Simulation summary

tetragonal Ra4NpN5 (I4, No. 79) / DFT-r2SCAN / electrons per atom (filled shells, Np 6d): 2.2 / band centre from the valence band top (filled shells, Np 6d): -2.77 eV / electrons per atom (filled shells, Np 5f): 3.7 / band centre from the valence band top (filled shells, Np 5f): -1.68 eV / electrons per atom (filled shells, N 2p): 4.2 / band centre from the valence band top (filled shells, N 2p): -1.86 eV
tetragonal K2CaMgSb2 (P-4m2, No. 115) / r2SCAN+rVV10 / electrons per atom (filled shells, K 3p): 6.0 / band centre from the valence band top (filled shells, K 3p): -14.24 eV / electrons per atom (filled shells, Sb 5s): 1.8 / band centre from the valence band top (filled shells, Sb 5s): -7.77 eV / electrons per atom (filled shells, Sb 5p): 4.8 / band centre from the valence band top (filled shells, Sb 5p): -0.78 eV
Mn4As6S3 (R3m) / DFT-r2SCAN / electrons per atom (filled shells, S 3p): 4.6 / band centre from the Fermi level (filled shells, S 3p): -3.62 eV
tetragonal Pr2Fe2O3S2 (I4/mmm, No. 139) / DFT-r2SCAN / electrons per atom (filled shells, Pr 5d): 1.3 / band centre from the valence band top (filled shells, Pr 5d): -3.90 eV / electrons per atom (filled shells, Fe 3d): 6.3 / band centre from the valence band top (filled shells, Fe 3d): -3.09 eV / electrons per atom (filled shells, O 2p): 4.9 / band centre from the valence band top (filled shells, O 2p): -3.95 eV
triclinic Cu2PuCl8 (P-1, No. 2) / r2SCAN+U+rVV10 / electrons per atom (filled shells, Cu 3d): 9.3 / band centre from the valence band top (filled shells, Cu 3d): -3.40 eV / electrons per atom (filled shells, Pu 6d): 2.2 / electrons per atom (filled shells, Pu 5f): 4.9 / band centre from the valence band top (filled shells, Pu 5f): -1.24 eV / electrons per atom (filled shells, Cl 3p): 5.4
tetragonal NaLaTiO4 (P4/nmm, No. 129) / DFT-r2SCAN / electrons per atom (filled shells, O 2p): 4.9 / band centre from the valence band top (filled shells, O 2p): -1.86 eV
RbPtTeO6 (P312) / DFT-r2SCAN / electrons per atom (filled shells, Rb 4p): 6.0 / band centre from the Fermi level (filled shells, Rb 4p): -8.64 eV / electrons per atom (filled shells, Pt 5d): 7.3 / band centre from the Fermi level (filled shells, Pt 5d): -4.39 eV / electrons per atom (filled shells, Te 5s): 0.8 / band centre from the Fermi level (filled shells, Te 5s): -9.82 eV
Yb2Cu3(TeO3)4Cl4 (P-1) / r2SCAN+U+rVV10 / electrons per atom (filled shells, O 2p): 5.0 / band centre from the valence band top (filled shells, O 2p): -2.93 eV
tetragonal Ce2NiGa12 (P4/nbm, No. 125) / DFT-r2SCAN / electrons per atom (filled shells, Ce 5d): 2.2 / band centre from the Fermi level (filled shells, Ce 5d): -2.80 eV / electrons per atom (filled shells, Ce 4f): 1.2 / band centre from the Fermi level (filled shells, Ce 4f): -0.45 eV / electrons per atom (filled shells, Ni 3d): 8.9 / band centre from the Fermi level (filled shells, Ni 3d): -2.34 eV
rhombohedral Cu3AmTe3 (R-3, No. 148) / DFT-r2SCAN / electrons per atom (filled shells, Cu 3d): 9.8 / band centre from the Fermi level (filled shells, Cu 3d): -2.43 eV / electrons per atom (filled shells, Am 6d): 2.1 / electrons per atom (filled shells, Am 5f): 6.7 / band centre from the Fermi level (filled shells, Am 5f): -0.58 eV / electrons per atom (filled shells, Te 5s): 1.7
triclinic C15H12Br2N2 (P-1, No. 2) / r2SCAN+rVV10 / electrons per atom (filled shells, C 2p): 2.7 / band centre from the valence band top (filled shells, C 2p): -5.31 eV / electrons per atom (filled shells, H 1s): 0.7 / band centre from the valence band top (filled shells, H 1s): -6.00 eV / electrons per atom (filled shells, N 2p): 3.4 / band centre from the valence band top (filled shells, N 2p): -4.37 eV
tetragonal NiCu2Au (P4/mmm, No. 123) / DFT-r2SCAN / electrons per atom (filled shells, Ni 3d): 9.0 / band centre from the Fermi level (filled shells, Ni 3d): -1.33 eV / electrons per atom (filled shells, Cu 3d): 9.8 / band centre from the Fermi level (filled shells, Cu 3d): -2.68 eV / electrons per atom (filled shells, Au 5d): 9.7 / band centre from the Fermi level (filled shells, Au 5d): -4.90 eV
orthorhombic AgAu2Zn (Imm2, No. 44) / DFT-r2SCAN / electrons per atom (filled shells, Ag 4d): 9.9 / band centre from the Fermi level (filled shells, Ag 4d): -4.95 eV / electrons per atom (filled shells, Au 5d): 9.8 / band centre from the Fermi level (filled shells, Au 5d): -4.66 eV / electrons per atom (filled shells, Zn 3d): 10 / band centre from the Fermi level (filled shells, Zn 3d): -7.75 eV
Sc3RhPt2Ga3 (P-62m) / DFT-r2SCAN / electrons per atom (filled shells, Ga 4s): 1.2 / band centre from the Fermi level (filled shells, Ga 4s): -6.75 eV / electrons per atom (filled shells, Ga 4p): 2.4 / band centre from the Fermi level (filled shells, Ga 4p): -2.91 eV
Ca2Pd(PO4)2 (C2/m) / DFT-r2SCAN / electrons per atom (filled shells, Pd 4d): 8.6 / band centre from the valence band top (filled shells, Pd 4d): -1.30 eV / electrons per atom (filled shells, P 3p): 1.1 / band centre from the valence band top (filled shells, P 3p): -5.89 eV / electrons per atom (filled shells, O 2p): 5.1 / band centre from the valence band top (filled shells, O 2p): -3.73 eV
monoclinic C12H10N4O6 (C2/c, No. 15) / r2SCAN+rVV10 / electrons per atom (filled shells, N 2p): 2.1 / band centre from the valence band top (filled shells, N 2p): -7.52 eV
trigonal YMgNi2Ga2 (P-3m1, No. 164) / DFT-r2SCAN / electrons per atom (filled shells, Ga 4p): 2.8 / band centre from the Fermi level (filled shells, Ga 4p): -2.71 eV
orthorhombic CaZn5Ga2 (Immm, No. 71) / DFT-r2SCAN / electrons per atom (filled shells, Zn 3d): 10 / band centre from the Fermi level (filled shells, Zn 3d): -7.71 eV / electrons per atom (filled shells, Ga 4s): 1.6 / band centre from the Fermi level (filled shells, Ga 4s): -6.76 eV / electrons per atom (filled shells, Ga 4p): 3.6 / band centre from the Fermi level (filled shells, Ga 4p): -3.01 eV
Tl2Pu2HfSe6 (C2/m) / r2SCAN+rVV10 / electrons per atom (filled shells, Hf 5d): 2.6 / electrons per atom (filled shells, Se 4p): 4.5 / band centre from the valence band top (filled shells, Se 4p): -2.83 eV
orthorhombic Ce3GaS6 (Cmc21, No. 36) / DFT-r2SCAN / electrons per atom (filled shells, S 3p): 4.6 / band centre from the valence band top (filled shells, S 3p): -3.27 eV
triclinic RaFe2I8 (P-1, No. 2) / r2SCAN+U+rVV10 / electrons per atom (filled shells, Fe 3d): 6.1 / band centre from the valence band top (filled shells, Fe 3d): -5.45 eV / electrons per atom (filled shells, I 5p): 5.5 / band centre from the valence band top (filled shells, I 5p): -1.35 eV
monoclinic NaNiCo3O8 (C2/m, No. 12) / r2SCAN+U / electrons per atom (filled shells, Ni 3d): 8.0 / band centre from the valence band top (filled shells, Ni 3d): -3.60 eV / electrons per atom (filled shells, Co 3d): 7.0 / band centre from the valence band top (filled shells, Co 3d): -2.90 eV / electrons per atom (filled shells, O 2p): 4.9 / band centre from the valence band top (filled shells, O 2p): -2.96 eV
tetragonal CaIn15Sn4 (P4/mmm, No. 123) / DFT-r2SCAN / electrons per atom (filled shells, Sn 5p): 2.3 / band centre from the Fermi level (filled shells, Sn 5p): -3.10 eV
monoclinic LuGeO3Cl (C2/m, No. 12) / DFT-r2SCAN / electrons per atom (filled shells, Lu 5d): 1.2 / band centre from the valence band top (filled shells, Lu 5d): -2.34 eV / electrons per atom (filled shells, Lu 4f): 14 / band centre from the valence band top (filled shells, Lu 4f): -1.86 eV / electrons per atom (filled shells, Ge 4s): 0.6 / band centre from the valence band top (filled shells, Ge 4s): -7.20 eV